compound & case & method & remark & mean change on doping in the bond vectors of cation layer 1 (counted from the polarization's positive face) [Å] & mean change on doping in the bond vectors of cation layer 2 (counted from the polarization's positive face) [Å] & mean change on doping in the bond vectors of cation layer 3 (counted from the polarization's positive face) [Å] & mean change on doping in the bond vectors of cation layer 4 (counted from the polarization's positive face) [Å] & mean change on doping in the bond vectors of cation layer 5 (counted from the polarization's positive face) [Å] & mean change on doping in the bond vectors of cation layer 6 (counted from the polarization's positive face) [Å] \\
\hline
free-standing ZrO$_2$ slab (parent phase: polar orthorhombic Pca21, orientation: (001), cation layers: 6) & polar axis c, 1×2 cell, with 2 × (OH⁻ added on the positive face and H⁺ added on the negative face), doped with 2 N for O and 1 O vacancy per 53 Å² cell, dopants in the outermost cation layer at the polarization's positive face & r2SCAN+rVV10 & not checked against measurements; includes a lasting rearrangement of the host & 0.76 & 0.56 & 0.25 & 0.14 & 0.08 & 0.03 \\